Computed values

Calculations on an O atom (bonded to 2 In, 1 Ga and 1 Zn at 1.90 to 2.30 Å) in low-density amorphous InGaZnO4 (4.75 g/cm³) (non-defective cell, melt-quench realization 2) with r2SCAN meta-GGA (remark: such values missed their lab check; a learned potential made the glass) yield a ¹⁷O quadrupole coupling constant (C_Q) of -1.05 MHz and an EFG asymmetry parameter η of 0.36.